Simulation summary

an O vacancy near the interface of amorphous SiO2 on β-Ga2O3(-201), 1.7 Å into the β-Ga2O3 from interface 2, at a site bonded to 3 Ga | HISS (remark: one site in one model; a metastable level in HSE06; includes a wider rearrangement of the stack; the same calculation in HSE06 missed its lab check) | (+1/0) CTL referenced to the VBM of β-Ga₂O₃ 3.66 eV